[r2SCAN meta-GGA] rock salt magnesium oxide, Pb_Mg defect, net spin 1 μB at charge +1 and 0 μB at charge 0 (remark: such energies were too low in their lab check): vertical emission energy for recombination of a conduction band electron with the defect in charge state +1 = 2.17 eV, E_abs for electron photoemission to the conduction band from q = 0 (vertical) = 4.42 eV, classical (Franck-Condon) emission energy for radiative hole capture at charge 0 = 1.27 eV, vertical excitation energy from the VBM to the defect level, initial charge state +1 = 3.53 eV
[HSE06 hybrid DFT] 3C-gallium phosphide, Os_Ga defect, net spin 0 μB at charge +1 and 1 μB at charge 0 (remark: such energies were too low in their lab check): vertical emission energy for recombination of a conduction band electron with the defect in charge state +1 = 1.09 eV, E_abs for electron photoemission to the conduction band from q = 0 (vertical) = 1.48 eV, classical (Franck-Condon) emission energy for radiative hole capture at charge 0 = 0.78 eV, vertical excitation energy from the VBM to the defect level, initial charge state +1 = 1.17 eV